Calculations on monoclinic MoSbO$_{5}$ in #14 with r2SCAN+U yield a Bader volume averaged over Mo sites of 10.3 Å3, a Bader volume averaged over Sb sites of 8.8 Å3 and a Bader volume averaged over O sites of 13.7 Å3.
Calculations on monoclinic Ca$_{2}$VN$_{3}$ in #15 with r2SCAN yield a Bader volume averaged over Ca sites of 12.6 Å3, a Bader volume averaged over V sites of 7.8 Å3 and a Bader volume averaged over N sites of 17.0 Å3.
Calculations on cubic LiTl$_{2}$ScF$_{6}$ in #225 with r2SCAN yield a Bader volume averaged over Li sites of 3.4 Å3, a Bader volume averaged over Tl sites of 24.9 Å3, a Bader volume averaged over Sc sites of 8.0 Å3 and a Bader volume averaged over F sites of 13.9 Å3.
With r2SCAN, we obtain for LaRh2As2 in I4/mmm a Bader volume averaged over La sites of 22.0 Å3, a Bader volume averaged over Rh sites of 17.4 Å3 and a Bader volume averaged over As sites of 19.3 Å3.
With r2SCAN+rVV10, we obtain for orthorhombic FrGaP in #71 a Bader volume averaged over Fr sites of 41.5 Å3, a Bader volume averaged over Ga sites of 22.5 Å3 and a Bader volume averaged over P sites of 36.2 Å3.
With r2SCAN, we obtain for hexagonal PrCd$_{2}$ in #191 a Bader volume averaged over Pr sites of 23.9 Å3 and a Bader volume averaged over Cd sites of 27.2 Å3.
Calculations on cubic YSGG in #230 with r2SCAN yield a Bader volume averaged over Y sites of 12.2 Å3, a Bader volume averaged over Sc sites of 8.2 Å3, a Bader volume averaged over Ga sites of 8.8 Å3 and a Bader volume averaged over O sites of 13.7 Å3.
Calculations on hexagonal Nb$_{2}$BSb in #194 with r2SCAN yield a Bader volume averaged over Nb sites of 14.1 Å3, a Bader volume averaged over B sites of 13.1 Å3 and a Bader volume averaged over Sb sites of 24.7 Å3.
With r2SCAN, we obtain for hexagonal Ba$_{2}$SrGa$_{2}$Al$_{3}$ in #194 a Bader volume averaged over Ba sites of 28.3 Å3, a Bader volume averaged over Sr sites of 24.4 Å3, a Bader volume averaged over Ga sites of 36.1 Å3 and a Bader volume averaged over Al sites of 22.7 Å3.
Calculations on ZrAu8 in I4/mmm with r2SCAN yield a Bader volume averaged over Zr sites of 12.5 Å3 and a Bader volume averaged over Au sites of 18.7 Å3.
With r2SCAN, we obtain for orthorhombic Sr$_{2}$Mg$_{5}$Ga$_{3}$ in #36 a Bader volume averaged over Sr sites of 20.9 Å3, a Bader volume averaged over Mg sites of 11.8 Å3 and a Bader volume averaged over Ga sites of 48.1 Å3.
With r2SCAN, we obtain for Fe5Ga3 in Cmmm a Bader volume averaged over Fe sites of 12.1 Å3 and a Bader volume averaged over Ga sites of 13.8 Å3.
With r2SCAN+U, we obtain for rhombohedral Fe$_{3}$TiSn$_{2}$(PO$_{4}$)$_{6}$ in #146 a Bader volume averaged over Fe sites of 7.6 Å3, a Bader volume averaged over Ti sites of 6.6 Å3, a Bader volume averaged over Sn sites of 20.1 Å3, a Bader volume averaged over P sites of 2.8 Å3 and a Bader volume averaged over O sites of 15.5 Å3.
With r2SCAN, we obtain for monoclinic YbBeF$_{4}$ in #14 a Bader volume averaged over Yb sites of 14.5 Å3, a Bader volume averaged over Be sites of 1.3 Å3 and a Bader volume averaged over F sites of 13.6 Å3.
Calculations on monoclinic Ag$_{5}$SeF$_{2}$ in #8 with r2SCAN yield a Bader volume averaged over Ag sites of 17.5 Å3, a Bader volume averaged over Se sites of 23.0 Å3 and a Bader volume averaged over F sites of 12.4 Å3.
With r2SCAN, we obtain for Ti3Se in P42/n a Bader volume averaged over Ti sites of 14.2 Å3 and a Bader volume averaged over Se sites of 22.2 Å3.